Calculated properties

SbOCl₂Br (space group C2/m) by LDA (remark: doubtful: it includes the strain energy of another functional's geometry) -> E_form -0.96 eV/atom
La2OTe2 (space group Ibam) by SCAN+rVV10 -> E_form -2.54 eV/atom
Sr3CaS2O2 (space group P4/mmm) by rSCAN -> E_form -2.45 eV/atom
Ni₅GeAs (space group P4/mmm) by AM05 (remark: doubtful: it includes the strain energy of another functional's geometry) -> E_form -0.23 eV/atom
Hg₄SSe₂Te (space group P-4m2) by PET-MAD-S 1.6 (machine-learned potential) -> E_form -0.23 eV/atom
WRu2Cu (space group Fm-3m) by RPA@r²SCAN -> E_form 0.10 eV/atom
Hf₆Nb₂CrIn₃ (space group Cmmm) by LDA (remark: doubtful: it includes the strain energy of another functional's geometry) -> E_form -0.12 eV/atom
KRbCaZn₂Se₄ (space group Cm) by AM05 (remark: doubtful: it includes the strain energy of another functional's geometry) -> E_form -1.15 eV/atom